Computed values

crystal, case, functional, remark, "lower limit of the log₁₀ uptake-rate ratio, Cu(111) to fluorinated Al2O3, at 150 °C", "lower limit of the log₁₀ uptake-rate ratio, Cu(111) to fluorinated Al2O3, at 250 °C", "lower limit of the log₁₀ uptake-rate ratio, Cu(111) to fluorinated Al2O3, at 350 °C", upper bound on log10 of the ratio of the uptake rate on Cu(111) to that on fluorinated Al2O3 at 150 °C, upper bound on log10 of the ratio of the uptake rate on Cu(111) to that on fluorinated Al2O3 at 250 °C, upper bound on log10 of the ratio of the uptake rate on Cu(111) to that on fluorinated Al2O3 at 350 °C
bare Cu(111) versus amorphous Al2O3 with 7.2 F per nm², "initial uptake of methoxo(methyl)bis(methylcyclopentadienyl)hafnium with no inhibitor, precursor at 10 Pa", transition-state theory on r²SCAN+rVV10 (no better than guessing on published processes), "this method missed its lab check on sticking probabilities; first steps on ideal surfaces, not a film's selectivity; one patch of a glass that a learned potential made; the limits are for a further step that takes 1 s or no time; the slab has a lower form; this approach missed its lab check on selectivity; uptake on Cu(111) may be too high; uptake on fluorinated Al2O3 is rough", -5.3, -5.9, -6.1, -0.1, 7.7, 8.7